DFT results

## monoclinic CaCuZn [C2/m]
r²SCAN results
unscreened free-carrier plasma energy ħω_p: 4.94 eV
lowest principal unscreened plasma frequency: 4.08 eV
lowest plasmon frequency: 11.51 eV
plasmonic FOM (−Re ε/Im ε) at 633 nm: 0.69
fraction of incident sunlight absorbed by an opaque specimen: 29 %
luminous transmittance T_lum for a 10 nm thin film: 29 %

## NiSbAs [Pmn21]
r²SCAN results
unscreened free-carrier plasma energy ħω_p: 4.35 eV
lowest principal unscreened plasma frequency: 3.91 eV
lowest plasmon frequency: 18.49 eV
fraction of incident sunlight absorbed by an opaque specimen: 41 %
luminous transmittance T_lum for a 10 nm thin film: 12 %
hyperbolic spectral bandwidth Δ(ħω): 0.00 eV

## Ba2NiOsO6 [Fm-3m]
r2SCAN+U results
unscreened free-carrier plasma energy ħω_p: 1.44 eV
lowest plasmon frequency: 0.74 eV
photon-energy span of the clear window above the plasmon: 1.75 eV
fraction of incident sunlight absorbed by an opaque specimen: 79 %
luminous transmittance T_lum for a 10 nm thin film: 81 %
mean imaginary part of the interband dielectric function from 800 to 2500 nm: 0.13

## cubic Ho4IrIn [F-43m]
r²SCAN results
unscreened free-carrier plasma energy ħω_p: 1.25 eV
lowest plasmon frequency: 13.04 eV
fraction of incident sunlight absorbed by an opaque specimen: 44 %
luminous transmittance T_lum for a 10 nm thin film: 27 %
mean imaginary part of the interband dielectric function from 800 to 2500 nm: 42

## Ag2Al [Cm]
r²SCAN results
unscreened free-carrier plasma energy ħω_p: 6.98 eV
lowest principal unscreened plasma frequency: 6.63 eV
lowest plasmon frequency: 10.24 eV
plasmonic FOM (−Re ε/Im ε) at 633 nm: 0.56
fraction of incident sunlight absorbed by an opaque specimen: 26 %
luminous transmittance T_lum for a 10 nm thin film: 22 %

## hexagonal nickel monosulfide [P63/m]
r²SCAN results
unscreened free-carrier plasma energy ħω_p: 3.03 eV
lowest principal unscreened plasma frequency: 2.45 eV
lowest plasmon frequency: 19.48 eV
plasmonic FOM (−Re ε/Im ε) at 633 nm: 0.54
fraction of incident sunlight absorbed by an opaque specimen: 39 %
luminous transmittance T_lum for a 10 nm thin film: 39 %

## tetragonal La2Pt3CuP4 [P-4m2]
r²SCAN results
unscreened free-carrier plasma energy ħω_p: 3.39 eV
lowest principal unscreened plasma frequency: 2.25 eV
lowest plasmon frequency: 16.77 eV
fraction of incident sunlight absorbed by an opaque specimen: 50 %
luminous transmittance T_lum for a 10 nm thin film: 34 %
hyperbolic spectral bandwidth Δ(ħω): 0.00 eV

## hexagonal ZrH2Cl3 [P63/mmc]
r2SCAN+rVV10 results
unscreened free-carrier plasma energy ħω_p: 2.47 eV
lowest principal unscreened plasma frequency: 0.18 eV
lowest plasmon frequency: 2.30 eV
threshold photon energy ħω_ib for interband absorption: 0.35 eV
photon-energy span of the clear window above the plasmon: 2.71 eV
fraction of incident sunlight absorbed by an opaque specimen: 72 %